Compound	Symmetry	Case	Theory	Remark	Defect formation energy at mid-gap [eV]
SnBiSbO₆	P312, #149	Sn on the Bi site, in the growth that favours it most	r2SCAN with HSE06 band edges	further charges may be stable	1.53